Computed values

C-substituted GaAlAs<sub>2</sub> (P-4m2, 6.25% of Al atoms replaced, dopant density 6.8×10²⁰ cm⁻³), ordered-alloy model without spin-orbit coupling, periodic arrangement of neutral dopant atoms, undoped bulk r2SCAN cell dimensions; r²SCAN (remark: not checked against measurements); share of the conduction band edge on C: 1.6 %; spin splitting of the conduction band edge (minority minus majority): 0.020 eV